Simulation summary

rock salt zinc sulfide | GGA-PBEsol (remark: doubtful) | electronic DOS in a window of about ±0.2 eV centered on the Fermi energy 0.135 states/eV per atom